Simulation summary

PBE0-D3(BJ) on r2SCAN+rVV10 geometries run on SiN:H (Si-rich, amorphous, H content 13 at.%, model Si52N56H16), one triplet O2 molecule, lowest-energy site in one cell, centered 2.57 Å from the nearest atom of the pristine glass, shortest contact O–H 2.53 Å (remark: not checked against measurements; the glass is a bond-switching model; the search can miss sites where the gas takes an electron or reacts) finished: solution energy E_sol (gas-phase reference, negative = bound) = -0.17 eV
DFT-r2SCAN run on a-Ga2O3, O atom (bonded to 3 Ga; 3.36 Å from the defect) at interstitial H (charge -1; as a hydroxyl; nearest metals Ga at 2.4 Å, Ga at 2.6 Å, Ga at 3.0 Å, Ga at 3.4 Å and Ga at 3.4 Å) (remark: such values missed their lab check; a learned potential made the glass; metals trap two of the electrons; includes a lasting rearrangement of the glass) finished: ¹⁷O NMR quadrupolar coupling parameter C_Q = 5.00 MHz, EFG tensor asymmetry = 0.26
RPBE//rev-vdW-DF2 run on elementary step SiHF3* → SiF3* + H* on the Si-terminated (210) surface of HfSi (cell with b < c < a) finished: E_TS − E_IS, with the adsorbed reactant as initial state = 0.14 eV, E_a,app (from the gas-phase reactant) = -0.18 eV
r2SCAN+rVV10 run on amorphous InGaZnO4 with 6.9 OH/nm², gain peak (mostly the bend of OH bonded to Ga and In) in the infrared difference spectrum (after less before, reacting groups only, field normal to the surface, 20 cm-1 line width) of the step O-H* + O-AlCl2* → (O)2AlCl* + HCl (earlier: AlCl3 monomer binds at O-H and loses Cl as HCl), 1.2 nm² per periodic cell (remark: such values missed their lab check in r2SCAN+rVV10; one small patch, and a learned potential made the glass; other bonds also changed, which the equation doesn't show; the product may have lower forms) finished: harmonic frequency = 1231 cm^-1